Computed values

| compound | symmetry | functional | remark | result |
|---|---|---|---|---|
| GaMgF5 | Immm | DFT-r2SCAN | - | C44 5.8 GPa; C55 35.6 GPa; C66 12.1 GPa |
| In2YGeTe4 | P2/m | r2SCAN+rVV10 | - | C44 33.2 GPa; C55 34.8 GPa; C66 24.4 GPa; C15 -11.9 GPa; C25 15.1 GPa; C35 3.2 GPa |
| PtTm2 | Pnma | DFT-r2SCAN | - | C11 111 GPa; C12 58.7 GPa; C13 60.8 GPa; C22 130 GPa; C23 66.9 GPa; C33 130 GPa |
| ZnPtIr2Sc4 | R-3m | DFT-r2SCAN | - | C11 230 GPa; C12 108 GPa; C13 98.1 GPa; C33 240 GPa; C44 53.3 GPa; C14 -12.9 GPa |
| Al7Pd4Sr3 | C2/m | DFT-r2SCAN | - | C46 12.3 GPa |
| MnBaS3 | P6_3/mmc | DFT-r2SCAN | elastically unstable | C11 89.3 GPa; C12 31.0 GPa; C13 21.9 GPa; C33 108 GPa; C44 -4.2 GPa |
| Al3Cu2Mg9Si7 | P-6 | DFT-r2SCAN | - | C11 167 GPa; C12 40.5 GPa; C13 35.0 GPa; C33 144 GPa; C44 41.8 GPa |
| BSeS | P-1 | r2SCAN+rVV10 | - | C11 21.2 GPa; C12 2.2 GPa; C13 18.4 GPa; C22 24.8 GPa; C23 1.8 GPa; C33 88.5 GPa |
| CrLi5I8 | Cmmm | r2SCAN+U+rVV10 | - | C44 13.6 GPa; C55 10.8 GPa; C66 13.6 GPa |
| Cu2FeAlO4 | P-3m1 | r2SCAN+U | - | C11 256 GPa; C12 83.2 GPa; C13 110 GPa; C33 535 GPa; C44 32.7 GPa; C14 -2.6 GPa |
| Cr4BaS7 | P2_1/c | DFT-r2SCAN | - | C44 59.3 GPa; C55 26.4 GPa; C66 18.8 GPa; C15 -1.0 GPa; C25 -0.6 GPa; C35 -0.6 GPa |
| C9H10N4O3 | P-1 | r2SCAN+rVV10 | - | C24 -2.0 GPa; C25 -2.9 GPa; C26 -0.5 GPa; C34 0.3 GPa; C35 -4.0 GPa; C36 -0.3 GPa |